Simulation summary

Task: estimate the hybrid DFT (HSE06) result for the (010) facet of monoclinic barium tungsten nitride (BaWN₃) (C2/m, monoclinic) (3.9 Å thick film).
Answer: mean distance to the nearest neighbour 1.855 Å, distance between the film's outermost nuclei 2.609 Å and shortest distance between two atoms 1.303 Å